molybdenum borosilicide T2 phase, H interstitial defect (H_i)
functional: r²SCAN
binding energy Eb of one inserted H atom: -0.08 eV
effective volume of one added hydrogen atom: 2.0 Å³
change in total cell magnetisation on addition of one hydrogen atom: 0.00 μ_B

PtLa2 (space group No. 62), H interstitial defect (H_i)
functional: r²SCAN
binding energy Eb of one inserted H atom: 0.89 eV
effective volume of one added hydrogen atom: -7.8 Å³
change in total cell magnetisation on addition of one hydrogen atom: -2.41 μ_B

PtMg2Ca (space group No. 63), H interstitial defect (H_i)
functional: r²SCAN
binding energy Eb of one inserted H atom: 0.32 eV
effective volume of one added hydrogen atom: 1.8 Å³
change in total cell magnetisation on addition of one hydrogen atom: 0.00 μ_B

Pd2Lu2Sm (space group No. 146), H interstitial defect (H_i)
functional: r²SCAN
remark: 4f moments left out
binding energy Eb of one inserted H atom: 0.87 eV
effective volume of one added hydrogen atom: -1.7 Å³
change in total cell magnetisation on addition of one hydrogen atom: 0.00 μ_B